Computed values

According to PBEsol, Zr12AlGaO2 [R-3] (+1.5% (0001) biaxial strain, out-of-plane dimension fixed) has a density of electronic states g(E) within roughly 0.4 eV on either side of the Fermi level of 0.922 states/eV per atom, a total energy per atom referenced to zero strain of 6.331 meV atom⁻¹ and a direction-averaged in-plane stress σip (positive for tension) of 3.625 GPa.
At the r2SCAN+D3(BJ)-ATM level, C3H12AlN [R3m] (at a pressure of 1 GPa) (remark: doubtful) shows an orientationally averaged effective hole mass (harmonic average) of 3.291 m₀.
According to PBEsol, SrCaZr2O6 [I-42m] has an atomic volume of 13.4 A^3/atom.
According to optB88-vdW, orthorhombic LaTiO3 [Pnma] has a calculated energy gap of 0.00 eV. Measurements on it find a band gap of 0.2 eV (orthorhombic perovskite, Pbnm).
According to HSE06, SrLa2SnO6 [R3] has a unit cell dimension a of 5.987 angstrom, a c of 15.25 angstrom, a theoretical density of 6.106 g/cm^3, a ⟨dNN⟩ of 2.180 angstrom, a shortest La nearest-neighbour distance of 2.332 angstrom and a longest La bond length in the first coordination shell of 2.601 angstrom.
According to PET-OMat-S (machine-learned potential), Pd3Au2AgPb2 [Amm2] (remark: without LO-TO splitting) has an ω_max(Γ) of 143 1/cm.
According to r²SCAN, MgIrAgIn [P-42m] has an atomic volume of 17.1 A^3/atom.
According to PBEsol, Pb2Hg3Te5 [I-4m2] (remark: without LO-TO splitting) has an ω_max(Γ) of 129 1/cm.
According to GFN1-xTB (tight binding), NbMo3Se7Te [P3m1] (+1% isotropic strain within the (0001) plane) has a total energy per atom referenced to zero strain of 1.616 meV atom⁻¹ and a direction-averaged in-plane stress σip (positive for tension) of 1.314 GPa.
According to PBEsol, ScSbSe3 [Cc] has a CBM effective mass of 0.36 m₀.
At the SevenNet-l3i5 (machine-learned potential) level, Rb2SnSe2O8 [R-3m] shows an elastic stiffness constant C44 of 14.03 GPa, a Poisson's ratio (Voigt–Reuss–Hill average) of 0.305, an aggregate compressional wave velocity VP of 3.507 km/s, an isotropic aggregate VS of 1.858 km/s and a Debye temperature from elastic constants of 240.4 K.
According to MS-PBEl, V2W4C3N3 [P3m1] has a ΔEf of -0.26 eV atom⁻¹.